When BaBF$_5$ [Pmn2$_1$, No. 31] is calculated with PBEsol+D3, the effective mass of electrons is 0.57 m_0.
When Ba$_2$Y$_2$LiCuSe$_6$ [Pm, No. 6] is calculated with GGA-PBEsol, the effective mass of electrons is 0.49 m_0.
When Ga$_2$AlAs$_3$ [P31m, No. 157] is calculated with LDA, the effective mass of electrons is 0.05 m_0.
We ran r2SCAN+D3(BJ) on Bi$_3$SbSe$_2$Te$_4$ [Pm, No. 6] and found that its effective mass of electrons is 0.11 m_0.
When a sheet of InRhF6 [C2/m] (2 layers) is calculated with optB88-vdW, the effective mass of electrons is 1.56 m_0.
When an isolated sheet of ordered GeS$_{0.25}$Se$_{0.75}$ [Cmc2$_1$, No. 36] (layer number N = 1) is calculated with rev-vdW-DF2, the effective mass of electrons is 0.19 m_0.
When Tl$_2$HfBr$_2$I$_4$ [C2/m, No. 12] is calculated with r²SCAN, the effective mass of electrons is 1.11 m_0.
We ran TASK on ordered CdSiSb$_{0.5}$P$_{0.5}$As [C2, No. 5] and found that its effective mass of electrons is 0.17 m_0.